DFT results

According to r2SCAN meta-GGA, a dilute Cu solute in yttrium boride (YB₄) (space group P4/mbm) (remark: it replaces Y; with a chemical potential of -3.23 eV for the replaced atom) has an enthalpy of dissolution of the solute from its elemental form of 1.33 eV. At the r2SCAN meta-GGA level, a dilute Zn solute in Ti-Al compound TiAl₃ (space group I4/mmm) (remark: it replaces Al; with a chemical potential of -0.34 eV for the replaced atom) shows an enthalpy of dissolution of the solute from its elemental form of -0.22 eV. At the r²SCAN+rVV10 level, dilute F incorporated on the S sublattice (FS) in thallium europium sulfide (TlEuS₂) (space group R3̄m) (remark: with a chemical potential of -0.04 eV for the replaced atom) shows an enthalpy of dissolution of the solute from its elemental form of -3.64 eV. At the r2SCAN meta-GGA level, a dilute Pt solute in SrRuO3 (space group Pnma) (remark: it replaces Ru; with a chemical potential of -1.27 eV for the replaced atom) shows an enthalpy of dissolution of the solute from its elemental form of 0.84 eV. According to r2SCAN meta-GGA, a dilute Mg solute in CaPdIn2 (space group Cmcm) (remark: it replaces In; with a chemical potential of -0.55 eV for the replaced atom) has an enthalpy of dissolution of the solute from its elemental form of -0.30 eV. At the r2SCAN meta-GGA level, dilute O incorporated on the C sublattice (OC) in GdRu₂SiC (space group Cmcm) (remark: with a chemical potential of -0.57 eV for the replaced atom) shows an enthalpy of dissolution of the solute from its elemental form of -2.94 eV. According to r2SCAN meta-GGA, a dilute As solute in calcium iridium silicide (CaIr₃Si₇) (space group R3̄c) (remark: it replaces Si; with a chemical potential of -0.13 eV for the replaced atom) has an enthalpy of dissolution of the solute from its elemental form of 0.23 eV. According to r2SCAN meta-GGA, a dilute Al solute in barium nickel arsenide (BaNi₉As₅) (space group P6₃/mmc) (remark: it replaces As; with a chemical potential of -1.15 eV for the replaced atom) has an enthalpy of dissolution of the solute from its elemental form of -0.93 eV.